## Nb4S9Br8 (I4mm)
r²SCAN+rVV10 results
mean Bader charge (Nb): 1.93 e
mean Bader charge (S): -0.45 e
mean Bader charge (Br): -0.46 e

## NiTiVS4 (Cm)
r²SCAN shifted to the HSE06 gap results
refractive index at 589 nm (at 19° from b): 3.56
refractive index at 589 nm (at 21° from c): 3.72
refractive index at 589 nm (nearly perpendicular to the bc plane): 3.88

## MgPd2Ag (P4/mmm)
DFT-r2SCAN results
mean Bader charge (Mg): 1.60 e
mean Bader charge (Pd): -0.70 e
mean Bader charge (Ag): -0.21 e

## CsTlZn2Cl6 (C2/c)
r²SCAN+rVV10 results
volume: 31 Å³/atom

## Na3Nd2DySe6 (C2/m)
r²SCAN+rVV10 results
electron mass (along a): 0.45 m_e
electron mass (along b): 0.45 m_e
electron mass (normal to the ab plane): 0.63 m_e

## Bi14O16(SO2)(SO4)4 (C2)
r²SCAN+SOC results
valence spin splitting: 29 meV
conduction spin splitting: 70 meV
conduction spin splitting coefficient α: 0.38 eV Å

## KWO(P2O7) (P21/c)
r²SCAN+U results
Curie Weiss temperature: -0.23 K

## Ba2LaFe3O8 (P4/mmm)
r²SCAN+U results
mean Bader charge (Ba): 1.56 e
mean Bader charge (La): 2.14 e
mean Bader charge (Fe): 1.80 e
mean Bader charge (O): -1.33 e

## zirconium diphosphide (ZrP2) (P4/nmm)
DFT-r2SCAN results
states at the Fermi level per eV per atom of its element (Zr 4d): 0.25
states at the Fermi level per eV per atom of its element (P 3p): 0.28

## BaGa4O7 (Pmn21)
DFT-r2SCAN results
mean Bader charge (Ba): 1.70 e
mean Bader charge (Ga): 1.91 e
mean Bader charge (O): -1.34 e

## AcMg3P3 (R-3)
r²SCAN+rVV10 results
mean electron mass: 0.53 m_e

## ZnNi(CN)4 (P42/mcm)
DFT-r2SCAN results
mean electron mass: 2.90 m_e